At the HSE06 level, monoclinic ordered Hf₀.₅Zr₀.₅WC₂ (010) (#12) (t_film = 7.9 Å) shows a DOS within ~0.2 eV of EF of 0.304 states/eV per atom.
According to HSE06, a (010)-oriented film of Ga₂Nb₃Ti (thickness t ≈ 13 Å (ordered-cell indices), In substitution at the outermost Ga sites) has a DOS within ~0.2 eV of EF of 0.658 states/eV per atom.
According to HSE06, orthorhombic IrPdTe₃ (110) (#36) (t_film = 8.0 Å) has a DOS within ~0.2 eV of EF of 0.337 states/eV per atom.
At the HSE06 level, the (100) surface of Ba2As (I4/mmm) (7.4 Å film) shows a DOS within ~0.2 eV of EF of 0.492 states/eV per atom.